Simulation summary

PBEsol ΔSCF on r2SCAN+rVV10 geometries predicts that an I atom (bonded to Hf of the surface; accepting an H bond from O) of reacted HI (split into I (on Hf) and H (on O)) on OH-terminated amorphous HfO2 (6.7 OH nm⁻²) (coverage 0.84 × 10¹⁴ cm⁻²) (remark: its lab check passed, but had no case like this; one small patch, and a learned potential made the glass; other products may be lower) has an I 3d5/2 core ionization energy (relative to the vacuum level of the surface with no adsorbate, calibrated using one experimental peak) of 622.95 eV.

PBEsol ΔSCF on r2SCAN+rVV10 geometries gives an I atom (bonded to Ti) of intact adsorbed TiI4 on amorphous Al2O3 with 7.2 OH per nm² (coverage 0.90 per nm²) (remark: its lab check passed, but had no case like this; one small patch, and a learned potential made the glass; the surface is metastable, as it has a lower form; partly dissociated, with a bond stretched by over 18%; a bond of the surface opens) an I 3d5/2 core ionization energy (relative to the vacuum level of the surface with no adsorbate, calibrated using one experimental peak) of 623.43 eV.

RPBE ΔSCF on r2SCAN+rVV10 geometries predicts that an I atom (bonded to Hf, and to 2 Ru of the surface; one of 2 alike) of intact adsorbed HfI4 on clean (0001) surface of ruthenium (coverage 0.99 × 10¹⁴ cm⁻²) (remark: its lab check passed, but had no case like this; partly dissociated, with a bond stretched by over 18%) has a binding energy of the I 3d5/2 photoemission line (zero at the Fermi level, calibrated using one measured line) of 620.14 eV.